Calculated properties

DFT (r2SCAN) predicts that AlGaTi₃C₂ (No. 156) has a magnetic moment of 0.00 μB/atom.